Calculated properties

crystal	symmetry	system	functional	remark	result
AuAgPdSn	P3m1, no. 156	-	PET-OMat-S (machine-learned potential)	-	elastic tensor component C11 63.07 GPa; elastic tensor component C12 83.01 GPa; elastic tensor component C13 65.60 GPa; elastic tensor component C33 120.8 GPa; elastic tensor component C44 24.66 GPa
4H-silicon carbide	-	initial structure: P63mc, variant 1	GFN1-xTB (tight binding)	-	relative total energy (R3m phase taken as zero) 2.34 meV atom⁻¹
B11 TiCu	-	-	DFT (PBEsol)	doubtful	Fermi velocity averaged over the Fermi surface 3.935 10⁵ m/s
InAlO3	R32	-	vdW-DF-cx	-	CBM effective mass 0.24 mₑ
BaHfTi2O7	Imma, no. 74	at 4 gigapascals	DFT (PBEsol)	-	volume 11.9 Å^3/atom
Pb2GeSi	C222, no. 21	-	DFT (PBEsol)	-	theoretical energy gap 0.00 eV
CdZnSSe	R3m, no. 160	(0001)-plane biaxial strain: -0.5%	PET-OMat-S (machine-learned potential)	-	volume 24.7 Å^3/atom
HfWTi2Si4	Pm	+2% uniaxial strain along [010]	PET-OMAD-S (machine-learned potential)	-	elastic strain energy 3.565 meV atom⁻¹; stress along the uniaxial loading direction (positive for tension) 3.525 GPa
CaCH2O3Cl	C2/m	+2% biaxial strain in the (001) plane	SevenNet-l3i5 (machine-learned potential)	-	elastic strain energy 3.435 meV atom⁻¹; average in-plane stress (tensile positive) 2.182 GPa
GdCuSn	P63mc, no. 186	-1% [1-100] uniaxial strain	MACE-MPA-0 (machine-learned potential)	-	elastic strain energy 0.829 meV atom⁻¹; stress along the uniaxial loading direction (positive for tension) -1.195 GPa
Al6Se7	P21/m, no. 11	-	DFT (PBE)	-	heat of formation -0.63 eV/atom
Ge3Si7	Imm2	+3% biaxial strain in the (001) plane	GFN1-xTB (tight binding)	-	volume 23.4 Å^3/atom
Li2SrTa2Se7	I4/mmm, no. 139	-	MACE-MPA-0 (machine-learned potential)	-	softest optical mode frequency at q = 0 (negative if unstable) -71.50 cm^-1
SiSn	Fm-3m, no. 225	-	CHGNet 0.3.0 (machine-learned potential)	-	volume 24.1 Å^3/atom
Sn2SiGeO8	P1, no. 1	(010)-plane biaxial strain: +0.8%	DFT (r2SCAN)	-	elastic strain energy 0.345 meV atom⁻¹; average in-plane stress (tensile positive) 0.384 GPa
Ru3CoAl6	P3m1, no. 156	-	AM05	-	volume 14.8 Å^3/atom